{"compound": "HfFeGe(10-10)", "space_group": "P-62m, no. 189", "system": "5.6 Å film", "method": "DFT-PBEsol", "surface energy [J/m2]": 2.59}